Computed values

tetragonal Ag₅Ti (space group P4/mmm, tetragonal), at the lattice parameters of HfAg₅
functional: PBEsol
density of states within about 0.2 eV of the Fermi energy: 0.635 states/eV per atom
DOS spin polarization near EF: 0.38 %
max. atomic spin moment ms: 0.746 μ_B

rhombohedral ScLaO₃ (space group R3c, rhombohedral), at the lattice parameters of YScO₃
functional: r²SCAN
average nearest-neighbor distance: 2.093 Å
⟨dNN⟩ (La site, 6-fold coordination): 2.497 Å

orthorhombic Au₂Pd₃Ca (space group Cmmm, orthorhombic)
functional: MACE-MPA-0 (machine-learned potential)
atomic volume: 19.6 Å3/atom

monoclinic CdH₄O₂Br₂ (space group C2/m, monoclinic)
functional: PBEsol
remark: without LO-TO splitting
maximum zone-center phonon frequency (no LO-TO splitting): 3467 cm⁻¹

orthorhombic SnCu₂Te₃ (space group Imm2, orthorhombic), ε_biax = -0.8% in the (001) plane
functional: HSE12s
strain energy per atom: 0.734 meV per atom
direction-averaged in-plane stress σip (positive for tension): -0.505 GPa

orthorhombic CuC₂N₃ (space group Cmcm, orthorhombic)
functional: LDA
remark: doubtful: it relaxed to a cell whose proportions differ from the given one's by over 8%
softest optical mode frequency at q = 0 (negative if unstable): 11.77 cm⁻¹

monoclinic BiBa₂SbO₅ (space group P2₁, monoclinic)
functional: HSE06
CBM effective mass: 0.59 m_e

orthorhombic K₅H₄I (space group Immm, orthorhombic)
functional: PBEsol
softest optical mode frequency at q = 0 (negative if unstable): -58.31 cm⁻¹
average high-frequency dielectric constant: 2.890
directionally averaged long-wavelength refractive index: 1.700

tetragonal Mn₃Sr₂As₂O₂ (space group I-4m2, tetragonal)
functional: HSE06
atomic volume: 18.4 Å3/atom

tetragonal Cu₄Mg₄AsP₃ (space group I4mm, tetragonal)
functional: r²SCAN
atomic volume: 15.3 Å3/atom

HfZrTiS6 (space group Cm), -1.2% uniaxial strain along [010]
functional: rVV10
remark: without LO-TO splitting
maximum zone-center phonon frequency (no LO-TO splitting): 336 cm⁻¹

cubic WHfK₂O₆ (space group Fm-3m, cubic)
functional: MS-B86bl
theoretical electronic band gap: 2.17 eV